Formula	Symmetry	System	Method	Remark	Result
Rh	Fm-3m	Nb migration by the vacancy mechanism, path: the lowest for long-range travel, on Rh's site, paired with a vacancy of Rh	r2SCAN meta-GGA	-	migration barrier 1.90 eV
Mo<sub>2</sub>N	I4<sub>1</sub>/amd, tetragonal	migration of the Cu interstitial	RPBE on r2SCAN geometries	not checked against measurements; the host's order may not be its lowest; the perfect host can distort, which makes this less sure; the ideal crystal is unstable in this method; a lower, rearranged form of the interstitial may be missing	migration barrier (in all three dimensions) 2.29 eV; solution energy at the highest saddle (against bulk Cu) 5.05 eV
Mo<sub>3</sub>Al	Pm-3n, cubic	V<sub>Mo</sub> defect	RPBE	the same calculation in r2SCAN missed its lab check on diffusion in compounds	migration barrier 1.42 eV; activation energy of diffusion, formation plus migration (stoichiometric crystal at 300 °C) 4.38 eV
diamond-cubic Ge	Fd-3m, cubic	migration of the Pt interstitial, path: the lowest for long-range travel, charge 0	HSE06 hybrid DFT	-	migration barrier 0.46 eV
ordered Hf<sub>0.5</sub>Zr<sub>0.5</sub>O<sub>2</sub>	Pc, monoclinic	migration of the H interstitial, an ordered alloy, path: the lowest for long-range travel along one line, charge -1	HSE06 hybrid DFT	not checked against measurements	migration barrier 0.83 eV
Si surface vacancy on FeB-structured TiSi(010) with mixed Si–Ti termination	-	surface reconstruction not considered	DFT (PBEsol)	the same calculation in r2SCAN missed its lab check on pure metals' adatoms; this ideal face wouldn't be stable in equilibrium	migration barrier (along [001]) 2.36 eV; activation energy of diffusion, formation plus migration (along [001], stoichiometric crystal at 300 °C) 3.73 eV; migration barrier (across [001]) 1.14 eV; activation energy of diffusion, formation plus migration (across [001], stoichiometric crystal at 300 °C) 2.51 eV
Zr<sub>2</sub>Si	I4/mcm, tetragonal	paired Zr and Si vacancies	RPBE	the same calculation in r2SCAN missed its lab check on diffusion in compounds; its lowest form is 2 × Si vacancy plus Si on Zr's site; a lower path may exist	migration barrier (in the basal plane) 1.46 eV; activation energy of diffusion, formation plus migration (in the basal plane, stoichiometric crystal at 300 °C) 6.75 eV; migration barrier counted from the lowest metastable state on its path (in the basal plane) 1.42 eV
ferroelectric orthorhombic HfO<sub>2</sub>	-	migration of the Ta interstitial, path: the lowest for long-range travel along one line, charge +2	r2SCAN meta-GGA	depends on the cell's size; not checked against measurements	migration barrier 2.36 eV
diffusion of the Si self-interstitial along the coincidence interface of tetragonal MoSi2(110) with Ru(0001)	-	CSL-type match of 7:19 surface cells, in-plane rotation 4.2°, Ru strain 1.6% and 1.3%	RPBE	the same calculation in r2SCAN missed its lab check; an idealized interface; metastable, as the host can rebuild around the defect; the defect probably lies lower away from the interface	migration barrier (along [-111]) 1.02 eV; migration barrier (in the plane, perpendicular to [-111]) 1.02 eV; migration barrier in the easiest direction minus the bulk's 0.64 eV; migration barrier in the easiest direction minus the bulk's, plus the segregation energy -2.61 eV
HfN	Fm-3m	Ni migration by the vacancy mechanism, on N's site, paired with a vacancy of N	r2SCAN meta-GGA	not checked against measurements; activation energies built on it missed their lab check	migration barrier (in all three dimensions) 3.29 eV; top of the highest hop in which the guest moves (above the lowest guest-vacancy pair) 3.29 eV
Ta	P42/mnm	Si migration by the interstitial mechanism	RPBE on r2SCAN geometries	not checked against measurements; activation energies built on it missed their lab check	migration barrier (in all three dimensions) 1.06 eV
WSi2	I4/mmm	Co migration by the interstitial mechanism	optB86b-vdW on r2SCAN geometries	not checked against measurements	migration barrier (along [001]) 3.77 eV; upper bound on the migration barrier (in all three dimensions) 3.83 eV
zinc-blende Si<sub>0.5</sub>Ge<sub>0.5</sub>	-	migration of the C interstitial, an ordered alloy, path: the lowest for long-range travel, charge 0	r2SCAN meta-GGA	not checked against measurements	migration barrier 0.90 eV; migration volume (positive if pressure raises the barrier) -3.0 Å³; slope of the migration barrier with tensile biaxial strain in the (001) plane (minimum over orientations) -91 meV/%; slope of the migration barrier with tensile biaxial strain in the (001) plane (maximum over orientations) 116 meV/%; slope of the migration barrier with tensile strain under uniaxial stress along [110] (minimum over orientations) -63 meV/%; slope of the migration barrier with tensile strain under uniaxial stress along [110] (maximum over orientations) 99 meV/%
Al2Lu	Fd-3m	interstitial Al	r2SCAN meta-GGA	this method missed its lab check on diffusion in compounds	migration barrier 0.20 eV; activation energy of diffusion, formation plus migration (stoichiometric crystal at 300 °C) 4.32 eV
Pt<sub>2</sub>Al<sub>3</sub>	P-3m1, trigonal	Pt_Al-V_Al pair	r2SCAN meta-GGA	this method missed its lab check on diffusion in compounds; its lowest form is 2 × Al vacancy plus Pt interstitial; a lower path may exist	migration barrier (along c) 1.46 eV; activation energy of diffusion, formation plus migration (along c, stoichiometric crystal at 300 °C) 5.55 eV; saddle-point energy relative to the unreconstructed defect (along c) 1.14 eV
calcium adatom on the mixed calcium–silicon-terminated (10-11) face of CaSi<sub>2</sub> in the R-3m structure	-	bulk-truncated surface, most stable termination	DFT (PBEsol)	the same calculation in r2SCAN missed its lab check on pure metals' adatoms; a lower path may exist; uses lower magnetic states in which it wasn't relaxed; this ideal face wouldn't be stable in equilibrium	migration barrier (across [010]) 2.36 eV; activation energy of diffusion, formation plus migration (across [010], stoichiometric crystal at 300 °C) 3.05 eV
CuAl<sub>2</sub>	I4/mcm, tetragonal	paired Cu and Al vacancies	DFT (PBEsol)	the same calculation in r2SCAN missed its lab check on diffusion in compounds	migration barrier (along c) 0.51 eV; activation energy of diffusion, formation plus migration (along c, stoichiometric crystal at 300 °C) 2.63 eV
NbN	P-6m2, hexagonal	vacancy-mediated Al diffusion, substitutional on the N site, paired with V_N	r2SCAN meta-GGA	not checked against measurements; an upper bound; activation energies built on it missed their lab check	migration barrier (within the (001) plane) 3.47 eV; upper bound on the migration barrier (in all three dimensions) 5.35 eV; top of the highest hop in which the guest moves (above the lowest guest-vacancy pair) 0.81 eV
MoSi<sub>2</sub>	I4/mmm, tetragonal	migration of the Ti interstitial	PBEsol on r2SCAN geometries	not checked against measurements	migration barrier (within the (001) plane) 1.10 eV; migration barrier (in all three dimensions) 2.86 eV
beta-SiC	-	migration of the H interstitial, path: the lowest for long-range travel, charge +1	DFT (PBEsol)	not checked against measurements	migration barrier 0.45 eV; migration volume (positive if pressure raises the barrier) -0.7 Å³; slope of the migration barrier with tensile biaxial strain in the (001) plane (minimum over orientations) -9 meV/%; slope of the migration barrier with tensile biaxial strain in the (001) plane (maximum over orientations) 54 meV/%; slope of the migration barrier with tensile strain under uniaxial stress along [110] (minimum over orientations) -5 meV/%; slope of the migration barrier with tensile strain under uniaxial stress along [110] (maximum over orientations) 64 meV/%
Mo	Im-3m	Cu migration by the vacancy mechanism, path: the lowest for long-range travel, on Mo's site, paired with a vacancy of Mo	DFT (PBEsol)	-	migration barrier 1.28 eV
ScSi	Cmcm, orthorhombic	V<sub>Si</sub> defect	r2SCAN meta-GGA	this method missed its lab check on diffusion in compounds	migration barrier (along c) 0.69 eV; activation energy of diffusion, formation plus migration (along c, stoichiometric crystal at 300 °C) 2.81 eV
hcp Co	P63/mmc	Mo migration by the vacancy mechanism, path: the lowest for long-range travel, on Co's site, paired with a vacancy of Co	DFT (PBEsol)	-	migration barrier 1.13 eV
TiAl<sub>3</sub>	I4/mmm, tetragonal	vacancy-mediated Au diffusion, substitutional on the Al site, paired with V_Al	r2SCAN meta-GGA	not checked against measurements; activation energies built on it missed their lab check	migration barrier (within the (001) plane) 1.46 eV; upper bound on the migration barrier (in all three dimensions) 2.08 eV; top of the highest hop in which the guest moves (above the lowest guest-vacancy pair) 1.46 eV